Calculated properties

Ca5Pt2Ag (I4/mcm) by r2SCAN => Ca 3d projected DOS at the Fermi level (states/eV per Ca atom) 0.46, Pt 5d projected DOS at the Fermi level (states/eV per Pt atom) 0.12, Ag 4d projected DOS at the Fermi level (states/eV per Ag atom) 0.026
PtCd4 (Im-3m) by r2SCAN => Pt 5d projected DOS at the Fermi level (states/eV per Pt atom) 0.070, Cd 4d projected DOS at the Fermi level (states/eV per Cd atom) 0.001
BaPdSi3 (I4mm) by r2SCAN => Ba 5d projected DOS at the Fermi level (states/eV per Ba atom) 0.23, Pd 4d projected DOS at the Fermi level (states/eV per Pd atom) 0.20, Si 3p projected DOS at the Fermi level (states/eV per Si atom) 0.34
tetragonal Mg2Ag2Bi (P4/mbm, No. 127) by r2SCAN => Ag 4d projected DOS at the Fermi level (states/eV per Ag atom) 0.038, Bi 6s projected DOS at the Fermi level (states/eV per Bi atom) 0.036, Bi 6p projected DOS at the Fermi level (states/eV per Bi atom) 0.58
orthorhombic SrLaGa4 (Immm, No. 71) by r2SCAN => Sr 4d projected DOS at the Fermi level (states/eV per Sr atom) 0.46, La 5d projected DOS at the Fermi level (states/eV per La atom) 0.65, La 4f projected DOS at the Fermi level (states/eV per La atom) 0.060, Ga 4s projected DOS at the Fermi level (states/eV per Ga atom) 0.010, Ga 4p projected DOS at the Fermi level (states/eV per Ga atom) 0.28
orthorhombic NiZnGa (Amm2, No. 38) by r2SCAN => Ni 3d projected DOS at the Fermi level (states/eV per Ni atom) 0.54, Zn 3d projected DOS at the Fermi level (states/eV per Zn atom) 0.010, Ga 4s projected DOS at the Fermi level (states/eV per Ga atom) 0.049, Ga 4p projected DOS at the Fermi level (states/eV per Ga atom) 0.40
MgAu6Zn5 (Cmmm) by r2SCAN => Au 5d projected DOS at the Fermi level (states/eV per Au atom) 0.049, Zn 3d projected DOS at the Fermi level (states/eV per Zn atom) 0.004
tetragonal Ba2Au4Sn3Sb (P-4m2, No. 115) by r2SCAN => Ba 5d projected DOS at the Fermi level (states/eV per Ba atom) 0.48, Au 5d projected DOS at the Fermi level (states/eV per Au atom) 0.12, Sn 5s projected DOS at the Fermi level (states/eV per Sn atom) 0.051, Sn 5p projected DOS at the Fermi level (states/eV per Sn atom) 0.61, Sb 5s projected DOS at the Fermi level (states/eV per Sb atom) 0.073, Sb 5p projected DOS at the Fermi level (states/eV per Sb atom) 0.46
orthorhombic TiCu5Zn6 (Immm, No. 71) by r2SCAN => Ti 3d projected DOS at the Fermi level (states/eV per Ti atom) 1.42, Cu 3d projected DOS at the Fermi level (states/eV per Cu atom) 0.074, Zn 3d projected DOS at the Fermi level (states/eV per Zn atom) 0.008
monoclinic AgSb3S6 (P21/m, No. 11) by r2SCAN => Ag 4d projected DOS at the Fermi level (states/eV per Ag atom) 0.31, Sb 5s projected DOS at the Fermi level (states/eV per Sb atom) 0.20, Sb 5p projected DOS at the Fermi level (states/eV per Sb atom) 0.095, S 3p projected DOS at the Fermi level (states/eV per S atom) 0.47
cubic Laves phase YbCo2 by r2SCAN => Yb 5d projected DOS at the Fermi level (states/eV per Yb atom) 0.24, Yb 4f projected DOS at the Fermi level (states/eV per Yb atom) 0.97, Co 3d projected DOS at the Fermi level (states/eV per Co atom) 0.94
cubic ScWMn4 (F-43m, No. 216) by r2SCAN => Sc 3d projected DOS at the Fermi level (states/eV per Sc atom) 0.83, W 5d projected DOS at the Fermi level (states/eV per W atom) 1.22, Mn 3d projected DOS at the Fermi level (states/eV per Mn atom) 0.66